Task: estimate the r2SCAN result for the (101) surface of TiBi2 (space group I4/mcm) (6.7 Å film).
Answer: E$_{surf}$ 0.69 J/m2

Q: What does PBEsol give for the (100) surface of KMoPO5Cl (space group P4/nmm) (6.4 Å film)?
A: The E$_{surf}$ is 0.16 J/m2.

Task: estimate the r2SCAN result for the rhombohedral BaLaNO(11-20) surface (space group R3m) (slab thickness = 9.4 Å).
Answer: E$_{surf}$ 0.99 J/m2

Task: estimate the HSE06 result for the tetragonal CuHfP$_2$(100) surface (space group P4/nmm) (slab thickness = 10.6 Å) (remark: doubtful: it includes the strain energy of another functional's geometry).
Answer: E$_{surf}$ 1.46 J/m2

Task: estimate the r2SCAN result for the orthorhombic InGa$_2$As$_2$Sb(100) surface (space group Imm2) (slab thickness = 6.3 Å).
Answer: E$_{surf}$ 0.58 J/m2

Q: What does r2SCAN give for the orthorhombic YNbIr$_2$Sb$_2$(010) surface (space group Pmn2$_1$) (slab thickness = 9.0 Å)?
A: The E$_{surf}$ is 1.39 J/m2.

Task: estimate the N12 result for the trigonal PtAg(0001) surface (space group P-3m1) (slab thickness = 9.5 Å) (remark: doubtful: it includes the strain energy of another functional's geometry).
Answer: E$_{surf}$ 1.00 J/m2

Task: estimate the BEEF-vdW result for the monoclinic Ti$_6$N$_5$(110) surface (space group C2/m) (slab thickness = 12.8 Å) (remark: doubtful: it includes the strain energy of another functional's geometry).
Answer: E$_{surf}$ 2.46 J/m2